Computed values

When Au-site Ni (NiAu) in CuAuO2 (I4_122, tetragonal) (1 in 8) is calculated with MS-B86bl, the DOS within ~0.4 eV of E_F is 0.476 states/eV per atom.
When the (110) surface of Hf2Zr2N3 (C2/m) (9.2 Å film) is calculated with DFT (PBEsol), the E_vac − E_F is 3.44 eV.
We ran DFT (PBEsol) on neutral interstitial O (O_i) in ordered Hf0.875Ti0.125C (P4/mmm, tetragonal) (32-atom cell, from the pure elements) and found that its E_form is 0.72 eV.
When the (11-20) surface plane of Y2ScN3 (P-3m1, trigonal) (10.0 Å film) is calculated with DFT-LDA (remark: doubtful: it includes the strain energy of another functional's geometry), the surface energy is 2.40 J/m2.
We ran HSE06 hybrid DFT on a neutral Pb antisite on the Li site (PbLi) (site 2 of 2) in Li2CaPbCl6 (R3, rhombohedral) (30-atom cell) and found that its average outward breathing displacement of the defect's nearest neighbours is 0.240 Å and its largest displacement magnitude among host-lattice atoms is 0.717 Å.
We ran HSE06 hybrid DFT on the (010) surface of ZnTe (Pmmn) (13.2 Å film) and found that its average distance from each atom to its closest neighbor is 2.635 Å, its film thickness measured between the outermost atomic centers is 11.15 Å and its minimum atomic pair distance r_min is 2.602 Å.
We ran r2SCAN meta-GGA on the (11-20) surface plane of NaMgCuF6 (P312, trigonal) (5.1 Å film) (remark: doubtful: the run may have ended in a false, metastable or unconverged electronic or spin state) and found that its maximum local spin moment is 0.063 μB.
We ran HSE06 hybrid DFT on Si substituting for Pd in B2 PdAl (Pm-3m) (1 in 16) and found that its DOS within ~0.4 eV of E_F is 0.240 states/eV per atom.
We ran DFT (PBEsol) on the (110) surface plane of Ru4IrNiAl4 (P4mm, tetragonal) (8.3 Å film) and found that its E_vac − E_F is 4.96 eV.
When a neutral Al vacancy (site 1 of 3) in InGa4Al3N8 (P3m1) (48-atom cell) is calculated with PBE0 (remark: doubtful), the calculated largest energy gap near the Fermi level is 1.123 eV.
When the (001) surface of Ni8Al (I4/mmm) (3.5 Å film) is calculated with HISS, the calculated bandgap is 0.00 eV.
We ran optB88-vdW on Ti3Rh6Sn2Ge (Immm, orthorhombic) and found that its E_form is -0.72 eV per atom.
When Hf2SnS6 (P-31m, trigonal) is calculated with optB88-vdW (remark: doubtful: it includes the strain energy of another functional's geometry), the E_form is -1.33 eV per atom.
We ran r2SCAN meta-GGA on the neutral Ba vacancy (VBa) in BaSnZnSb2 (Cc, monoclinic) (30-atom cell, from the pure elements) and found that its E_form is 3.17 eV.
When Mo-site Nb (NbMo) (site 1 of 2) in TaWMo2Se8 (Cm, monoclinic) (1 in 4) is calculated with GFN1-xTB (tight binding) (remark: doubtful: the cells may differ in a second way, such as a distortion that only some of them made, so their differences needn't come from the stated change), the DOS within ~0.4 eV of E_F is 0.506 states/eV per atom.
When CsOsF6 (R-3m, rhombohedral) is calculated with DFT-LDA, the net magnetic moment μ is 0.38 Bohr magnetons per atom.
We ran PET-OMat-S (machine-learned potential) on a neutral Ga antisite on the Al site (GaAl) (site 1 of 2) in ordered Ga0.5Al0.5Sb (C222, orthorhombic) (24-atom cell, from the pure elements) and found that its E_form is 0.01 eV.
When ordered Cd0.8Zn0.2Se (I-4, tetragonal) is calculated with PET-OMat-S (machine-learned potential), the Hill-averaged shear modulus G_H is 17.68 GPa, the polycrystalline Young's modulus (Hill) is 47.05 GPa, the elastic stiffness coefficient c11 is 65.33 GPa, the elastic stiffness coefficient c12 is 34.10 GPa, the elastic stiffness coefficient c13 is 39.12 GPa and the elastic stiffness coefficient c33 is 60.65 GPa.
When the neutral Pd vacancy (VPd) (site 3 of 5) in TaPd14Cu (P4/mmm, tetragonal) (32-atom cell) is calculated with r²SCAN+SOC, the DOS within ~0.4 eV of E_F is 0.971 states/eV per atom.
We ran HSE06 hybrid DFT on a (101) surface slab of WSi (about 11 Å thick, with Al for the outermost Si) and found that its calculated bandgap is 0.00 eV.
We ran DFT (PBEsol) on the (11-20) surface of BaPdP (P-6m2) (10.4 Å film) and found that its E_vac − E_F is 3.20 eV.
When Al-site Re (ReAl) (site 2 of 3) in WAl5 (P6_322, hexagonal) (2.5% Re) is calculated with DFT (PBEsol), the DOS within ~0.4 eV of E_F is 0.226 states/eV per atom.
We ran DFT (PBEsol) on Ti2VN3 (P2_1/m, monoclinic) and found that its calculated bandgap is 0.00 eV.
We ran r²SCAN+rVV10 on Li2NiO6I (R3, rhombohedral) and found that its DOS within ~0.4 eV of E_F is 0.399 states/eV per atom, its electron spin polarization in an energy window around E_F is -9.43 % and its maximum local spin moment is 1.942 μB.
We ran vdW-DF-C09 on a (10-10) surface slab of TiCoGe (about 10 Å thick (on the ordered crystal's own axes), with Ni for the outermost Co) and found that its E_vac − E_F is 4.73 eV.
When La3Zn8GaIn3 (P1, triclinic) (close pair) is calculated with SOGGA (remark: doubtful: it includes the strain energy of another functional's geometry), the pair interaction energy (negative = attractive) is 0.066 eV.
We ran DFT (PBEsol) on Cs2Li2CdHgSe4 (C222) and found that its atomic volume is 27.6 Å^3/atom.
We ran r²SCAN+D4 on Al-site Cd (CdAl) (site 1 of 2) in In2Ga2Al3Sb7 (Imm2, orthorhombic) (1 in 6) (remark: doubtful: it includes the strain energy of another functional's geometry) and found that its energy of substitution is 0.72 eV.
When Zr2NbIn (P4/mmm, tetragonal) is calculated with r²SCAN+D3(BJ), the atomic volume is 20.9 Å^3/atom.
We ran HSE06 hybrid DFT on Sc-site Ti (TiSc) in Sc6TeO12 (R-3, rhombohedral) (1 in 12) and found that its energy of substitution is 2.20 eV.
When the (010) surface of BiAlTe3 (P21/m) (16.6 Å film) is calculated with HSE06 hybrid DFT (remark: doubtful: it includes the strain energy of another functional's geometry), the surface energy is 0.13 J/m2.
When the (010) surface plane of Na4GaI5 (C2/m, monoclinic) (9.1 Å film) is calculated with vdW-DF2, the calculated E_g^dir is 3.087 eV.